* HfGe2SiO8 [Pmmn]: DFT (PBEsol) formation energy -2.33 eV per atom
* Tl2GeTe [I-42d, No. 122]: r2SCAN+D3(BJ) formation energy 0.06 eV per atom
* AgCuCoSn [Pmmm, No. 47]: PET-OMat-S (machine-learned potential) formation energy 0.14 eV per atom
* GaAl4AsSb4 [R3m, No. 160]: DFT (r2SCAN) formation energy -0.27 eV per atom
* Ba3ScCo2O9 [P-3m1, No. 164]: DFT (r2SCAN) formation energy -2.33 eV per atom
* MnCo2Bi3S6 [C2/m]: DFT (PBEsol) formation energy -0.43 eV per atom
* Ni2Ge [P-62m, No. 189]: MACE-MPA-0 (machine-learned potential) (remark: doubtful: it relaxed to a cell whose proportions differ from the given one's by over 8%) formation energy -0.30 eV per atom; vs lab value: Ni2Ge (Pnma): formation enthalpy -26.3 kcal/mol, or -0.38 eV/atom (298 K)
* Sn3SeTe2 [P-3m1, No. 164]: rev-vdW-DF2 formation energy -0.36 eV per atom